Computed values

* monoclinic GaCuBr4 (space group C2/m, no. 12): PBE+D3(BJ) a-axis length 12.48 angstrom, unit-cell edge length b 3.759 angstrom, length of lattice vector c 6.477 angstrom, volumetric mass density 5.046 g/cm³, average nearest-neighbor distance ⟨dNN⟩ 2.561 angstrom, ∠(a, c) of the conventional cell 101.3 degrees
* tetragonal SnSi2 (space group I4/mmm, no. 139): PBEsol a-axis length 3.335 angstrom, length of lattice vector c 10.16 angstrom, volumetric mass density 5.138 g/cm³, average nearest-neighbor distance ⟨dNN⟩ 2.670 angstrom, minimum first-shell distance around Si 2.515 angstrom, longest Si–neighbour distance in the first coordination sphere 2.515 angstrom
* La2GaAlO6 (space group P4/mmm): LDA a-axis length 3.789 angstrom, length of lattice vector c 7.578 angstrom, volumetric mass density 7.183 g/cm³, average nearest-neighbor distance ⟨dNN⟩ 2.033 angstrom
* MoSeTe, ultrathin sheet, +2.4% in-plane uniaxial strain perpendicular to the shortest lattice vector: PBE a-axis length 3.421 angstrom, unit-cell edge length b 6.081 angstrom, average nearest-neighbor distance ⟨dNN⟩ 2.614 angstrom, vertical distance between the top and bottom atoms 3.630 angstrom, minimum first-shell distance around Mo 2.558 angstrom, longest Mo–neighbour distance in the first coordination sphere 2.755 angstrom